DFT results

tetragonal BeCdO$_{2}$ (I$\bar{4}$2d), under 6 GPa pressure by r2SCAN+D3(BJ)-ATM → lowest optical phonon at the zone centre (negative if imaginary) 125.6 cm⁻¹, mean electronic relative permittivity 4.219, long-wavelength refractive index (mean over directions) 2.054, birefringence (extraordinary less ordinary index) -0.010
orthorhombic BaSeI (Immm), with the lattice vectors of BaTeI by PBEsol → lowest optical phonon at the zone centre (negative if imaginary) 36.79 cm⁻¹, mean electronic relative permittivity 4.150, long-wavelength refractive index (mean over directions) 2.037